DFT results

wurtzite gallium(III) nitride, Be–Si defect pair (BeGa–SiGa), charge 0, Cs symmetry, local vibrational mode: the 9th highest of 9, shared by the defect's Si and Be, in a phonon gap | DFT-r2SCAN (remark: its lab check passed, but had no case like this) | harmonic wavenumber 383 cm-1 | harmonic wavenumber (³⁰Si in place of ²⁸Si at the defect's Si) 379 cm-1 | harmonic wavenumber (¹⁵N in place of ¹⁴N at an N 1.76 Å from the defect's Si) 382 cm-1
MoO₂Cl₂ + GeH₄ → MoH(O)₂Cl + GeH₃Cl (gas-phase ligand exchange) | PBE0-D3(BJ)//ωB97X-D3(BJ) (remark: not checked against measurements) | reaction enthalpy at 298 K 64.7 kJ/mol
non-crystalline HfO₂ carrying 6.7 fluorine atoms per nm² of surface, N atom (bonded to N and O) of intact adsorbed N2O, adsorption density 0.84 nm⁻² | r²SCAN ΔSCF on r²SCAN+rVV10 geometries (remark: its lab check passed, but had no case like this; one small patch, and a learned potential made the glass; the surface is metastable, as it has a lower form; less sure, as electrons probably drifted into a level that the hole pulls down) | core-level N 1s binding energy (from the vacuum level of the adsorbate-free surface, calibrated to one measured line) 412.09 eV
O_i near the a-HfO₂/1L-MoS₂ interface, 0.2 Å into the monolayer MoS2 from interface 2, bonded to 1 Hf + 1 S at charge 0, bonded to 1 H + 2 Hf at charge -2 | HSE06+D3(BJ) (remark: one site in one model; a metastable level; this method missed its lab check) | transition level above valence band of monolayer MoS2 (0/-1) 2.11 eV | transition level below conduction band of monolayer MoS2 (0/-1) 0.01 eV | transition level above valence band of amorphous HfO2 (0/-1) 3.02 eV | transition level below conduction band of amorphous HfO2 (0/-1) 2.53 eV
the reaction AlI3* → AlI2* + I* on Al/Ir-terminated IrAl(110) precovered with 15.6 Ir per nm², 1.02 nm² cell | r²SCAN+rVV10//rev-vdW-DF2 (remark: the same calculation in rev-vdW-DF2 missed its lab check on clean surfaces' barriers; the clean surface's value is doubtful) | energy of the transition state less that on the clean surface, both relative to the gas -0.25 eV
H loss from Si₃H₈* to give SiH₃SiH₂SiH₂* and H* on the Si-terminated (101̄2) facet of TaSi₂ already carrying 9.2 Cl adatoms per nm², in-plane cell area 1.53 nm² | RPBE//rev-vdW-DF2 (remark: the surface itself rearranges; an adsorbed state may be short-lived; it may split as it lands; the layer has a lower arrangement that the search missed; the layer rearranges into a higher form than its reference, and a lower one may exist; may include a further rebuilding of the surface; the layer is metastable; getting through the layer probably has a higher barrier; the reactant is unbound in this method, so this means little; the top lies below the separated reactants or products) | activation barrier from the adsorbed reactant 1.96 eV
wurtzite ZnO in P63mc, Tc on Zn's site, charge +2, spin 1/2, about Cs symmetry, nucleus: O with 3 Zn at 1.95 to 1.97 Å and 1 Tc at 2.15 Å, 2.15 Å from the atom with the most spin | PBEsol on HSE06 geometries (remark: the ground state is unsure) | quadrupole coupling eQVzz/h of ¹⁷O 0.52 MHz | net spin on the atom (in its Voronoi cell) 0.013 electrons
GaAs in F-43m, interstitial Ni at the As core of the Frank partial of vacancy type, Burgers vector 1/3⟨111⟩, line along ⟨110⟩, fault plane (111), lowest core structure found, one defect per 16.0 Å of line | DFT-r2SCAN (remark: this method missed its lab check in Si; the clean core has a lower form, which was corrected for; includes the potential of a charged line, which depends on the cell) | binding energy to the dislocation (positive if they attract, Fermi level at mid-gap, charge +1 at the core and 0 in the bulk) 1.15 eV | binding energy to the dislocation (positive if they attract, charge +1) 1.46 eV
orthorhombic perovskite lead zirconium oxide in Pbam, #55, interstitial Ag (Agᵢ) | DFT-r2SCAN (remark: this charge state isn't settled) | Bader charge of the Ag atom (defect charge -3) 0.27 e | Bader charge of the Ag atom (defect charge -5) -0.27 e
cubic cobalt disilicide in Fm3̄m, #225, bound O–vacancy pair, with the vacancy on the Si site,, O adjacent to 1 Si and 2 Co | DFT-r2SCAN | vibrational energy ħω of O in the fixed host (lowest of three modes) 23 meV | vibrational energy ħω of O in the fixed host (middle of three modes) 70 meV | vibrational energy ħω of O in the fixed host (highest of three modes) 75 meV
Si₀.₅Ge₀.₅(100)-2×1 with one H saturating the dangling bond of each dimer atom, etch step (*Ge)(*Si)SiH2 → the surface without it + SiH2(g) (SiH2 leaving; once the site has reacted with 1 H2), at the Si that starts bonded to H at 1.49, H at 1.49, Si at 2.35 and Ge at 2.39 Å, whose 2.39 Å bond breaks, whose 2.35 Å bond breaks, 1.22 nm² cell | r²SCAN+rVV10 (remark: this method missed its lab check on barriers; no saddle was found; one random arrangement of the alloy) | activation barrier 4.79 eV
clean InN(11-20), reaction AlCl3(g) → AlCl2* + Cl* (dissociative adsorption; AlCl2 goes to the In atom and Cl to the N atom) at two bonded surface atoms (bare In and bare N), 1.40 nm² cell | r²SCAN+rVV10 (remark: this method missed its lab check on barriers; a lower path may exist) | activation barrier (from the adsorbed state) 3.41 eV | transition-state energy (relative to the separated reactants) -0.50 eV | reverse barrier 0.47 eV
zinc-blende GaP in F-43m, Cu on Ga's site, charge 0, spin 1, about C3v symmetry | DFT-HSE06 (remark: sensitive to the k-mesh) | net spin on all the Cu atoms 0.38 electrons | net spin on all the Ga atoms 0.18 electrons | net spin on all the P atoms 1.44 electrons
corundum-type gallia, Ir incorporated on the Ga sublattice (IrGa) | DFT-r2SCAN | distance from the Ir atom to its nearest neighbour, O (charge 0) 2.05 Å | displacement of the Ir atom from the lattice site (charge 0) 0.14 Å
alpha-quartz silicon dioxide in P3₂21, #154, F–Sn defect pair (FO–SnSi), spin-polarized, total moment 1 μB at charge state 0 and 0 μB at charge state -1, not the lowest-energy structure but a metastable one at charge state 0 | r²SCAN + one-dimensional multiphonon theory with HSE06 coupling (remark: it has rearranged away from the named sites; one vibration describes it poorly; such values missed their lab check badly, and real capture can be far faster) | direct multiphonon capture cross-section at 300 K (electron capture at charge 0) 9.5e-20 cm²
cristobalite-like GeSe2 in I-42d, Cd on Ge's site, in the growth that favours it most, with chemical potentials relative to the elements of -1.48 eV for Cd and -0.9 eV for Ge | r²SCAN+rVV10 with HSE06 band edges (remark: not checked against measurements) | formation energy with Fermi level at valence band top (charge 0) 1.66 eV | formation energy with Fermi level at valence band top (charge -1) 2.60 eV | formation energy with Fermi level at valence band top (charge -2) 3.62 eV | formation energy with Fermi level in mid gap 1.25 eV
amorphous oxide with a metal composition of In:Ga:Zn = 1:2:1, In atom (neighbours O at 2.04, 2.12, 2.15, 2.16, 2.21 and 2.61 Å; nearest metal Ga at 3.03 Å; 4.93 Å from the defect) at an O vacancy holding one H (charge 0; as H on metal; the missing O was bonded to 2 Ga and 1 Zn; nearest metals Zn at 1.7 Å, Ga at 1.9 Å, Ga at 1.9 Å, Ga at 3.1 Å and Zn at 3.3 Å) | LAK on r²SCAN geometries (remark: not checked against measurements; a learned potential made the glass; it may ionize in a larger cell; the isotropic part lacks core polarization; this form is never the stable one in HSE06) | isotropic ¹¹⁵In hyperfine coupling 201 MHz | principal ¹¹⁵In hyperfine value (smallest in size) 196 MHz | principal ¹¹⁵In hyperfine value (middle in size) 196 MHz | principal ¹¹⁵In hyperfine value (largest in size) 209 MHz
RuAl in Pm-3m, Nb migration by the vacancy mechanism, starting from Nb on Ru's site and a vacancy of Ru, whose lowest pair has Nb moved to Al's site | RPBE on r²SCAN geometries (remark: not checked against measurements; an upper bound; activation energies built on it missed their lab check) | migration barrier (in all three dimensions) 2.58 eV | top of the highest hop in which the guest moves (above the lowest guest-vacancy pair) 1.76 eV
amorphous oxide with a metal composition of In:Ga:Zn = 3:1:1, O atom (bonded to 3 In; 2.98 Å from the defect) at an O vacancy holding two H (charge +2; as one H on metal and a hydroxyl; the missing O was bonded to 4 In; nearest metals In at 2.1 Å, In at 2.5 Å, In at 2.6 Å, In at 3.1 Å and In at 3.7 Å) | HSE06 on r²SCAN geometries (remark: such values missed their lab check; a learned potential made the glass) | quadrupole coupling C_Q of ¹⁷O 5.84 MHz
clean Si₀.₇₅Ge₀.₂₅(001)-2×1 slab, band of the bend of SiH bonded to three Si (2 modes per cell) at the reacting site after the step AsH3(g) → AsH2* + H* (at the two atoms of one dimer (bare Si and bare Si)), in-plane cell area of 2.4 nm² | r²SCAN+rVV10 (remark: the product may have lower forms) | harmonic wavenumber (intensity-weighted mean) 625 cm-1 | harmonic wavenumber with D in place of H 463 cm-1
Cu₂O(111) (clean surface), C atom (in C5H8N2; bonded to 3 H and N; one of 2 alike) of reacted 1,3-dimethylimidazol-2-ylidene (turned into C5H8N2O (with O from the slab, with no bond to the surface)), adsorption density 0.81 nm⁻² | PBEsol ΔSCF on r²SCAN+rVV10 geometries (remark: its lab check passed, but had no case like this; another termination may be more stable; the surface is metastable, as it has a lower form; includes a rearrangement of the slab; other products may be lower) | core-level C 1s binding energy (from the vacuum level of the adsorbate-free surface, calibrated to one measured line) 291.65 eV
initially bare monoclinic WO₃ (001) surface after exchanging 3.7 O nm⁻² for 2 Br apiece, surface area of 1.08 nm² per cell | r²SCAN+rVV10 (remark: from a provisional projection) | mean ICOHP of the intact back bonds to O before the modification (surface W bonded to 1 Br of the added atoms) -6.62 eV | mean ICOHP of the intact back bonds to O after the modification (surface W bonded to 1 Br of the added atoms) -6.85 eV
amorphous oxide with a metal composition of In:Ga:Zn = 1:4:1, Zn atom (bonded to 4 O at 1.91 to 2.15 Å), undefected host, quenched structure no. 8 | HSE06 on r²SCAN geometries (remark: such values missed their lab check; a learned potential made the glass) | quadrupole coupling C_Q of ⁶⁷Zn 35.0 MHz
fragmentation of surface-bound Mo(NH₂)(PF₃)₄ into surface-bound Mo(NH₂)(PF₃)₃ and PF₃ on the (001) face of beta-Mo₂N terminated by molybdenum and nitrogen | rev-vdW-DF2 (remark: this method puts whole depositions too far uphill) | reaction energy (each species adsorbed separately) -0.80 eV
a-Ta₂O₅, reaction Ta-O + HCl → Ta-Cl + H-O of one molecule with one Ta-O bond, after reaction at one 2.01 Å bond chosen for a low-lying TS, a site with 5 O neighbors on the attacked Ta and 3 Ta on the leaving O, at 100° and 141° to the bond | r²SCAN+rVV10 (remark: a learned potential made the glass; the attacked bond doesn't fully break) | distance from the attacked Ta to the leaving O 2.24 Å | distance from the attacked Ta to the molecule's Cl 2.47 Å | distance from the molecule's Cl to the transferred H 1.90 Å | distance from the leaving O to the transferred H 1.00 Å
SiH₃SiH₂SiH₂/CoSi(100) (Co/Si termination, acac precoverage 2.6 × 10¹⁴ cm⁻²), 1.56 nm² cell, acac: acetylacetonate | rev-vdW-DF2 (remark: this method missed its lab check on clean surfaces; an adsorbate has partly split; an adsorbed state may be short-lived; the clean surface was searched harder than the layer; the clean surface's cell may differ in width) | change in adsorption energy from the clean surface (positive if weaker) 2.26 eV
OsAl in Pm-3m, free-standing 3.15 nm thick (100) film, 21 atomic layers, both faces Al-terminated | RPBE on rescaled r²SCAN geometries (remark: not checked against measurements) | excess energy over the bulk crystal (0 K, surplus atoms referred to Al metal) 0.045 eV/atom | excess energy per nominal surface area (0 K, surplus atoms referred to Al metal) 0.82 J/m²
α-aluminium oxide in R3̄c, #167, Ga–vacancy defect pair (GaAl–VAl), charge -1, spin 1, about C1 symmetry, nucleus: O with 3 Al at 1.87 to 1.99 Å, with the most spin | DD-PBE0 on HSE06 geometries | isotropic ¹⁷O hyperfine coupling a -30.1 MHz | axial ¹⁷O hyperfine coupling b (A∥ = a + 2b) -64.9 MHz | quadrupole coupling eQVzz/h of ¹⁷O -13.9 MHz | net spin on the atom (in its Voronoi cell) 0.844 electrons
reaction MoF₆ (gas) + 14/3 SiH₃Cl (gas) → MoSi₂ (solid) + 7/6 SiCl₄ (gas) + 3/2 SiF₄ (gas) + 7 H₂ (gas) | r²SCAN+rVV10//rev-vdW-DF2 (remark: this method missed its lab check, putting depositions too far uphill) | electronic reaction energy -8.79 eV | reaction free energy with each gas at 1 bar (200 °C) -10.59 eV | reaction free energy with each gas at 1 bar (300 °C) -10.92 eV | reaction free energy with each gas at 1 bar (400 °C) -11.26 eV
the reaction NiCl2* → NiCl* + Cl* on Si-terminated NiSi2(111) precovered with 15.6 Si per nm², 1.15 nm² cell | rev-vdW-DF2 (remark: this method missed its lab check on clean surfaces' barriers; an adsorbed state may be short-lived; it may split as it lands) | activation barrier from the adsorbed reactant 0.03 eV
single Hf atom adsorbed on TiN(111) with a complete O overlayer at the bulk-continuation N sites | transition-state theory on r²SCAN+rVV10 (remark: this method missed its lab check on barriers; an idealized termination; the prefactor is assumed, and may be tenfold off) | rate per path of hopping in the easiest direction (25 °C) 1.2e-08 s⁻¹ | rate per path of hopping in the easiest direction (100 °C) 0.00022 s⁻¹ | rate per path of hopping in the easiest direction (250 °C) 17 s⁻¹ | rate per path of hopping in the easiest direction (400 °C) 9500 s⁻¹
[RuO₂(H₂PO₄)(OH)(H₂O)](aq), trigonal bipyramidal, singlet, ligand bound by 1 phosphoryl O, protonated at phosphoryl O ×2; ligand, in any protonation state: phosphate | ωB97M-V/SMD//B3LYP-D4 with 12 explicit outer waters (remark: a closed shell was kept, though an open one is lower) | total intrinsic atomic orbital charge on the outer waters 0.31 e